Computed values

isolated slab of 9 cation layers cleaved from bulk α-Al2O3 (corundum, R-3c) along the (10-10) plane, indexed on a 4.8 × 4.8 × 13.0 Å cell, bare by r2SCAN on r2SCAN+rVV10 geometries (remark: not checked against measurements) → E_surf (mean of both faces) 2.4 J/m², energy relative to the bulk α (corundum, R-3c) phase 513.0 meV per cation, magnitude of the vacuum-level offset between the two faces 0.00 eV
cubic cobalt disilicide (CoSi2) [Fm-3m], (311) face, outer planes as cut: Si/Si/Co/Si at depths of 0.0/0.8/1.2/1.6 Å by r2SCAN+rVV10//rev-vdW-DF2 (remark: not checked against measurements) → E_surf (at mid-range chemical potentials) 2.2 J/m²
vacuum-separated HfO2 (110) slab containing 8 cation planes and constructed from the non-centrosymmetric orthorhombic structure (space group Pca2_1), polar axis c, at -3% biaxial strain, bare by one-shot HSE06 on r2SCAN+rVV10 orbitals and geometries (remark: not checked against measurements; it may have no barrier to the lower form; only metastable) → E_surf (mean of both faces, relative to the equally strained crystal) 1.8 J/m², energy relative to the unstrained bulk monoclinic (P21/c) phase 664.5 meV per cation
a free-standing (101) film of 12 cation layers cut from monoclinic (P21/c) Hf0.5Zr0.5O2, Hf and Zr in alternate planes, bare by r2SCAN+rVV10 (remark: not checked against measurements) → E_surf (mean of both faces) 2.0 J/m², relative energy ΔE referenced to monoclinic P21/c bulk 431.2 meV per cation, magnitude of the vacuum-level offset between the two faces 0.01 eV